Simulation summary

Compound, Space group, Case, Functional, Remark, Result, observed
Ba2LaRuO6, R-3, [11-20] axis strained uniaxially by -2%, HSE06 hybrid DFT, not the ground state, lattice constant c 14.83 Å; density 6.553 g/cm³; mean distance to the nearest neighbour 2.150 Å; shortest distance from Ba to its first shell of neighbours 2.762 Å; longest distance from Ba to its first shell of neighbours 3.215 Å; mean transverse strain 0.854 %, -
wurtzite CdSe, P6_3mc, "(11-20) biaxial strain, ε = -0.8%", r2SCAN meta-GGA, -, theoretical band gap 1.09 eV, unstrained CdSe (P63mc): band gap 1.7 eV (bulk)
NaAlSnTeSe3, P1, -, r2SCAN meta-GGA, -, lowest optical phonon at the zone centre (negative if imaginary) 46.21 cm⁻¹; mean electronic relative permittivity 5.451; long-wavelength refractive index (mean over directions) 2.335, -
Pb2HfOS3, Immm, at the lattice parameters of Ba2HfOS3, r2SCAN meta-GGA, -, lowest optical phonon at the zone centre (negative if imaginary) -133.3 cm⁻¹, -